Calculated properties

ZrVNb₂N₄ [No. 25] / vdW-DF3-opt1 / D(E) averaged from about 0.2 eV below to about 0.2 eV above EF: 0.462 states/eV per atom
Al₂BAs₃ [No. 119], ε_biax = +1.5% in the (001) plane / DFT-PBEsol / computed smallest direct gap: 0.742 eV